Computed values

Pt3Co3MoFe [No. 115], superlattice, 1/1 stacking | DFT (PBEsol) (remark: doubtful: it includes the strain energy of another functional's geometry) | heat of formation: -0.10 eV atom⁻¹
GaIn2Sb3 [No. 119] | DFT (PBE) | heat of formation: -0.12 eV atom⁻¹
Ga6NbTa [No. 67], superlattice, 2/2 stacking | DFT (PBEsol) (remark: doubtful: it includes the strain energy of another functional's geometry) | heat of formation: -0.30 eV atom⁻¹
MnCrRhCo [P4/mmm], 2 + 2 superlattice | PET-OMat-S (machine-learned potential) | heat of formation: 0.03 eV atom⁻¹
MoTiSSe2Te [No. 6], superlattice, 1/1 stacking | DFT-LDA (remark: doubtful: it includes the strain energy of another functional's geometry) | heat of formation: -0.82 eV atom⁻¹
PtKCsC2 [No. 10], superlattice, 1/1 stacking | PET-OMAD-S (machine-learned potential) | heat of formation: -0.02 eV atom⁻¹
MoTeSe [No. 160] | PBE+D3(BJ) | heat of formation: -0.45 eV atom⁻¹
AuCuSn [I4/mmm] | r2SCAN meta-GGA | heat of formation: -0.07 eV atom⁻¹
TaNbO4F2 [Pmma], 2 + 2 superlattice | DFT (PBE) | heat of formation: -2.86 eV atom⁻¹
Ta2CuLiO6 [No. 155], superlattice, 1/1 stacking | SevenNet-0+D3(BJ) (machine-learned potential) | heat of formation: -2.41 eV atom⁻¹
HfNbN2 [P-6m2] | DFT (PBE) | heat of formation: -1.39 eV atom⁻¹
B2PSb [No. 160] | revPBE (remark: doubtful: it includes the strain energy of another functional's geometry) | heat of formation: 0.15 eV atom⁻¹